Computed values

formula	system	functional	remark	net Bader charge on the adsorbate [e]	work function change on adsorption [eV]	highest harmonic wavenumber of the adsorbate [cm-1]
HCOOH adsorbed on the Rh(211) surface with 1.7 preadsorbed Cp ligands per nm²	surface cell area 1.78 nm²	rev-vdW-DF2	the search may have missed a lower arrangement of the layer	-0.06	-0.18	2989